MgTa2Sn (P4/mmm) by PBEsol → volume 18.5 Å3/atom
AlAgCu4 (F-43m) by r2SCAN-L → volume 13.5 Å3/atom
Hg4SSeTe2 (Amm2, orthorhombic) by HSE06 → volume 31.5 Å3/atom
Zn2PN3 (Cmc21), +2% uniaxial strain along [100] by r²SCAN → volume 10.5 Å3/atom